GaNaTe2 (I-42d, #122) by r2SCAN+rVV10 => enthalpy of formation -0.69 eV atom⁻¹
BaO6PbSn2 (Imm2, #44) by r2SCAN => magnetization M 0.00 μB/atom
InS4Sn5Ta2 (P-6m2, #187) by r2SCAN+rVV10, from the optical spectrum => free-carrier plasma energy 5.90 eV
zirconium silicon telluride (P4/nmm, #129) by PBEsol => resistivity of a square wire of width 8 nm at 300 K 82.0 μΩ cm
ordered Mg0.5Cd0.5 (Pmma, #51) by r2SCAN => width of the spectral range with hyperbolic behavior 0.00 eV, chroma in the L*a*b* color space 2, perceptual lightness L* 94, CIE a* -1, b* value 1, minimum plasma energy over polarizations 6.20 eV
Al3Ga2Sb4Si (C2, #5) by r2SCAN => V/N 27.8 Å^3/atom
La4PSe3 (Pm-3m, #221) by r2SCAN => phonon-limited resistivity at 300 K along the most conductive direction (r2SCAN) 19.99 μΩ cm, ρ_max/ρ_min over crystal directions in r2SCAN 1, phonon contribution to the resistivity at 77 K (Ziman formula, r2SCAN meta-GGA) 3.64 μΩ cm, phonon-limited temperature coefficient of resistivity α (r2SCAN, 300 K) 0.352 % per K, Drude relaxation time at 300 K (r2SCAN) 11.2 fs, Drude plasma frequency calculated with r2SCAN 4.68 eV
K2SnTe4Zr (C2/c, #15) by r2SCAN+rVV10 => V/N 37.7 Å^3/atom